{"formula": "MnAgAuZn", "sg": "F-43m, No. 216", "xc": "r2SCAN", "Mn magnetic moment [μB]": 4.18, "Au magnetic moment [μB]": 0.05, "Zn magnetic moment [μB]": -0.04}
{"formula": "Zr2Co3Pt", "sg": "R-3m, No. 166", "xc": "r2SCAN", "Zr magnetic moment [μB]": -0.29, "Co magnetic moment [μB]": 1.63, "Pt magnetic moment [μB]": -0.05}
{"formula": "KPuN2", "sg": "R-3m, No. 166", "xc": "r2SCAN", "Pu magnetic moment [μB]": 3.12, "N magnetic moment [μB]": -0.27}
{"formula": "Cr3NiSb4", "sg": "P-3m1", "xc": "r2SCAN", "Ni magnetic moment [μB]": 0.58}
{"formula": "Ta2CrMn3", "sg": "R-3m", "xc": "r2SCAN", "Ta magnetic moment [μB]": -0.24, "Cr magnetic moment [μB]": -1.53, "Mn magnetic moment [μB]": 2.28}
{"formula": "Sr2MgUS5", "sg": "Cmc2_1, No. 36", "xc": "r2SCAN", "U magnetic moment [μB]": 1.90}
{"formula": "La2Y2Sn2O", "sg": "I4/mmm, No. 139", "xc": "r2SCAN", "La magnetic moment [μB]": 0.22, "Y magnetic moment [μB]": 0.07, "Sn magnetic moment [μB]": -0.04}
{"formula": "Li3CeY2Te6", "sg": "C2/m, No. 12", "xc": "r²SCAN+rVV10", "Ce magnetic moment [μB]": 1.04}
{"formula": "RbYPuCl6", "sg": "P-31c", "xc": "r²SCAN+rVV10", "Y magnetic moment [μB]": 0.05, "Pu magnetic moment [μB]": 5.38}
{"formula": "RbLiPuO3", "sg": "P21/m", "xc": "r2SCAN", "Pu magnetic moment [μB]": 3.49}
{"formula": "HfMnNiAl5", "sg": "I4mm, No. 107", "xc": "r2SCAN", "Hf magnetic moment [μB]": 0.05, "Mn magnetic moment [μB]": 3.01, "Ni magnetic moment [μB]": 0.19}
{"formula": "MnCr2IrO8", "sg": "Cmmm, No. 65", "xc": "r²SCAN+U", "Mn magnetic moment [μB]": 2.72, "Cr magnetic moment [μB]": 2.05, "Ir magnetic moment [μB]": -0.65}